Calculated properties

[r²SCAN] zinc-blende ZnSe, interstitial P: QTAIM charge of the P atom with the defect in the +3 charge state = 0.34 e, QTAIM charge of the P atom with the defect in the +2 charge state = 0.16 e, QTAIM charge of the P atom with the defect in the +1 charge state = -0.04 e, QTAIM charge of the P atom with the defect in the -1 charge state = -0.58 e
[r²SCAN] rutile TiO₂, P replacing Ti: QTAIM charge of the P atom with the defect in the +1 charge state = 3.73 e
[r²SCAN] cubic Sc2O3 (space group Ia-3), P on Sc's site, on the 8a site with 6 O neighbours at a mean 2.12 Å: QTAIM charge of the P atom with the defect in the +2 charge state = 3.67 e, QTAIM charge of the P atom with the defect in the 0 charge state = 2.27 e
[r2SCAN+rVV10] GeAsSe (space group Pnna), interstitial P: QTAIM charge of the P atom with the defect in the +1 charge state = -0.25 e, QTAIM charge of the P atom with the defect in the 0 charge state = -0.22 e, QTAIM charge of the P atom with the defect in the -1 charge state = -0.22 e